First-principles data

r2SCAN+rVV10 run on rhombohedral SrPbTe2 (No. 166) finished: B0 = 40 GPa
DFT (PBEsol) run on trigonal NaLiHfZr3N6 (No. 151) finished: B0 = 181 GPa
DFT (r2SCAN) run on orthorhombic KSc3S5 (No. 62) finished: B0 = 46 GPa
r2SCAN+U run on LuWO5 (C2/c) finished: B0 = 23 GPa
DFT (r2SCAN) run on orthorhombic Sc3SiB6 (No. 63) finished: B0 = 175 GPa
DFT (r2SCAN) run on orthorhombic Y7Co6Al5 (No. 26) finished: B0 = 72 GPa
r2SCAN+rVV10 run on tetragonal IrPt4Cu9Ga2 (No. 139) finished: B0 = 205 GPa
DFT (r2SCAN) run on LuV31C31H (C2/m) finished: B0 = 295 GPa
DFT (r2SCAN) run on orthorhombic Ti2Ta2Re2AgIn (No. 51) finished: B0 = 156 GPa
r2SCAN+rVV10 run on Ca3Al2As2Se2 (R-3m) finished: B0 = 60 GPa
DFT (PBEsol) run on Hf2Zr2N5H (C2) finished: B0 = 221 GPa
DFT (r2SCAN) run on orthorhombic MgZnAs2 (No. 29) finished: B0 = 59 GPa
DFT (r2SCAN) run on tetragonal MgGeP2 (No. 92) finished: B0 = 64 GPa
DFT (r2SCAN) run on V4CoNi3Cu4 (P2/m) finished: B0 = 188 GPa
r2SCAN+rVV10 run on tetragonal CdZn2BeTe4 (No. 121) finished: B0 = 52 GPa
DFT (r2SCAN) run on orthorhombic Y3Pa3Ge2Si9 (No. 44) finished: B0 = 103 GPa
DFT (r2SCAN) run on K3ScAs2 (Ibam) finished: B0 = 20 GPa
r2SCAN+U run on monoclinic Li2FeO2 (No. 12) finished: B0 = 107 GPa
r2SCAN+D4 run on Sc2TaS6 (R-3) finished: B0 = 40 GPa
r2SCAN+rVV10 run on NaLaTi3Bi5 (C2/m) finished: B0 = 49 GPa
DFT (r2SCAN) run on rhombohedral CuPF6 (No. 148) finished: B0 = 24 GPa
DFT (r2SCAN) run on trigonal Sc3MgB4F (No. 156) finished: B0 = 117 GPa
r2SCAN+D4 run on rhombohedral AlGeTe (No. 166) finished: B0 = 30 GPa
r2SCAN+rVV10 run on triclinic Pb3Ti2SnO12 (No. 2) finished: B0 = 170 GPa